formula & case & method & remark & initial-state Ga 1s binding-energy shift (relative to its element's mean in the defect-free film) [eV] & initial-state Ga 1s binding-energy shift (relative to the same atom without the defect) [eV] \\
\hline
amorphous InGaZnO4 with a low mass density of 4.75 g cm⁻³ & Ga atom (bonded to 4 O; 3.38 Å from the defect) at interstitial H (charge -1; as a hydroxyl; nearest metals Zn at 2.5 Å, In at 2.9 Å, Ga at 3.3 Å, Ga at 3.4 Å and Zn at 3.6 Å) & r2SCAN & not checked against measurements; a learned potential made the glass; it may ionize in a larger cell; metals trap two of the electrons, and in HSE06 such forms are almost never as stable as charge +1; without the cell's charged background, about 0.2 eV higher per unit of positive charge; with the core hole its sign may differ & -0.05 & -0.05 \\